First-principles data

crystal, method, valence offset (film less substrate) [eV], conduction offset (film less substrate) [eV]
Pnma CaTiO3(010) on Fm-3m BaTe(100), r²SCAN+rVV10 with HSE06 band edges, -2.80, -0.915